compound & space group & system & theory & remark & result & experimental value \\
\hline
Ga5NAs4 & Imm2 & neutral Ga vacancy (next to 2 N), 30-atom cell, from the pure elements & r²SCAN & - & defect formation enthalpy ΔH$_{f}$ 2.57 eV & - \\
1T-PdSe$_{2}$ & - & (11-20)-oriented surface, 3.8 Å film & HISS & - & ionization potential 4.82 eV & - \\
B20 NiSi & - & Be incorporated on the Si sublattice, 6.25% Be & GGA-PBEsol & - & electronic DOS in a window of about ±0.4 eV centered on the Fermi energy 0.319 states/eV per atom & - \\
CoIr$_{7}$Rh$_{8}$Ti$_{8}$ & P2, No. 3 & - & MACE-MPA-0 (machine-learned potential) & - & ΔH$_{mix}$ relative to TiIrRh (P2/c) and TiCoRh (P2/c) 3.102 meV per atom & - \\
WPd12 & Im-3 & neutral W-on-Pd antisite, 26-atom cell, W-rich & GGA-PBEsol & - & defect formation enthalpy ΔH$_{f}$ 0.09 eV & - \\
Hg$_{5}$S$_{6}$Zn & P3m1, No. 156 & neutral S vacancy defect (site 2 of 6), 36-atom cell, from the pure elements & r²SCAN & - & defect formation enthalpy ΔH$_{f}$ 1.32 eV & - \\
Al$_{3}$N$_{4}$Ti & I4/mmm, No. 139 & (100)-oriented surface, 10.3 Å film & TM & doubtful: it includes the strain energy of another functional's geometry & surface energy 1.66 J/m2 & - \\
Ag$_{2}$Al$_{2}$S$_{2}$SeTe & P1, No. 1 & - & HSE & - & mass density 4.612 g/cm3; mean nearest-neighbor separation 2.400 Å; cell length a 5.918 Å; lattice parameter b 6.044 Å; c-axis lattice parameter 6.764 Å; average bond length from Te to its 4 closest atoms 2.689 Å & - \\
Co$_{4}$Ge$_{4}$Nb$_{3}$ & Immm, No. 71 & - & HSE & - & electronic DOS in a window of about ±0.4 eV centered on the Fermi energy 0.368 states/eV per atom & - \\
Ga6AlAsSb6 & R3m & neutral As interstitial, 42-atom cell & r²SCAN & - & electronic DOS in a window of about ±0.4 eV centered on the Fermi energy 0.125 states/eV per atom & - \\
In7P2Sb5 & P1 & neutral Sb vacancy (site 4 of 5), 28-atom cell & r²SCAN & - & theoretical width of the largest electronic gap close to E$_{F}$ 0.212 eV; theoretical HOMO-LUMO energy gap ΔE$_{HL}$ 0.000 eV & - \\
Ni$_{4}$Si$_{4}$Ti$_{3}$ & C2/m, No. 12 & neutral Ti vacancy defect (13-fold site), 33-atom cell & r²SCAN & - & average nearest-neighbor outward relaxation at the defect site -0.028 Å; largest host-atom relaxation distance 0.134 Å & - \\
CdHgSe$_{3}$TeZn$_{2}$ & Cm, No. 8 & - & GGA-PBEsol & - & average volume per atom 26.7 A^3/atom & - \\
Al$_{2}$CuZr & P4/mmm, No. 123 & Ga incorporated on the Al sublattice, 1 in 16 & r²SCAN & - & cell length a 4.043 Å; c-axis lattice parameter 3.966 Å; ⟨d$_{NN}$⟩ (dopant site, 12-fold coordination) 2.852 Å; change in cell volume per atom -0.089 % & - \\
La$_{2}$MgY & P4mm, No. 99 & (110)-oriented surface, 7.8 Å film & MS-B86bl & doubtful: it includes the strain energy of another functional's geometry & surface energy 0.79 J/m2 & - \\
BaIn$_{6}$Mg$_{2}$Sr & C222, No. 21 & - & HSE & - & enthalpy of formation -0.41 eV/atom & - \\
In2PBi & I-42d & (110) surface, 6.7 Å film & r²SCAN & - & mean nearest-neighbor separation 2.634 Å; film thickness t from the outermost nuclear positions 5.364 Å; closest atom–atom distance 2.521 Å & - \\
AuCaZn$_{2}$ & P2$_{1}$/m, No. 11 & - & r²SCAN & - & electronic DOS in a window of about ±0.4 eV centered on the Fermi energy 0.472 states/eV per atom & - \\
WMoS3Se & Pmc21 & sheet, 1 layer & r²SCAN+D3(BJ)-ATM & doubtful & ionization potential 6.09 eV & - \\
CdMgPb$_{2}$Se$_{6}$Sn$_{2}$ & C2, No. 5 & - & r²SCANh & doubtful: it includes the strain energy of another functional's geometry & ΔH$_{mix}$ relative to PbCdSnSe$_{3}$ (Imm2) and PbMgSnSe$_{3}$ (Imm2) -0.988 meV per atom & - \\
Mo$_{2}$Nb$_{2}$S$_{3}$Se$_{5}$ & Cm, No. 8 & - & rVV10 & - & electronic DOS in a window of about ±0.4 eV centered on the Fermi energy 0.412 states/eV per atom & - \\
YAg6Al4 & P-6m2 & neutral H interstitial, 33-atom cell, from the pure elements & MS0 & doubtful: it includes the strain energy of another functional's geometry & defect formation enthalpy ΔH$_{f}$ 0.47 eV & - \\
Sr2Cd11C13N26 & P-1 & close pair & CHGNet 0.3.0+D3(BJ) (machine-learned potential) & - & pair interaction energy (negative = attractive) -0.043 eV & - \\
Br$_{5}$Cs$_{2}$Na$_{3}$ & C2/m, No. 12 & - & r²SCAN & - & average volume per atom 35.1 A^3/atom & - \\
SbSc$_{2}$Se & Pnma, No. 62 & Sn incorporated on the Sb sublattice, 1 in 8 & LDA & doubtful: it includes the strain energy of another functional's geometry & ΔE$_{sub}$ 0.84 eV & - \\
AuPt & P6$_{3}$/mmc, No. 194 & (10-10)-oriented surface, 9.7 Å film & r²SCAN & - & WF 5.46 eV & - \\
GeRu$_{5}$Sc$_{6}$ & Immm, No. 71 & (001)-oriented surface, 20.2 Å film & GGA-PBEsol & - & theoretical electronic band gap 0.00 eV & - \\
Co$_{7}$Ge$_{6}$Hf$_{4}$ & Im-3m, No. 229 & Ta incorporated on the Hf sublattice, 1 in 8 & vdW-DF-cx & doubtful: it includes the strain energy of another functional's geometry & ΔE$_{sub}$ 1.36 eV & - \\
OZr$_{3}$ & R-3c, No. 167 & W incorporated on the Zr sublattice, 16.7% W & mBEEF & - & electronic DOS in a window of about ±0.4 eV centered on the Fermi energy 0.656 states/eV per atom & - \\
InY$_{2}$Zn & Fm-3m, No. 225 & (110)-oriented surface, 12.8 Å film & HSE & doubtful & electronic DOS in a window of about ±0.2 eV centered on the Fermi energy 0.801 states/eV per atom & - \\
SiTa$_{2}$ & Pnma, No. 62 & - & HSE & - & theoretical electronic band gap 0.00 eV & SiTa2 (I4/mcm): band gap 0 eV (metallic, no gap) \\
Ba$_{2}$IP$_{7}$ & P2$_{1}$/m, No. 11 & neutral Ba vacancy defect (next to 1 I and 10 P), 40-atom cell, from the pure elements & r²SCAN+D4 & doubtful: it includes the strain energy of another functional's geometry & defect formation enthalpy ΔH$_{f}$ 6.38 eV & - \\